| formula | space group | functional | result |
|---|---|---|---|
| AgBiO3 | R-3c | r2SCAN | transmittance of daylight through a film 200 nm thick 0.0 %; reflectance at 633 nm 50 %; plasmonic quality −ε1/ε2 at 633 nm 0.18; contrast of the reflectance between polarisations at 633 nm 4 points |
| Mo5N6 | P63/mcm | r2SCAN | transmittance of daylight through a film 200 nm thick 0.0 %; reflectance at 555 nm 46 %; plasmonic quality −ε1/ε2 at 555 nm 0.00; contrast of the reflectance between polarisations at 555 nm 8 points |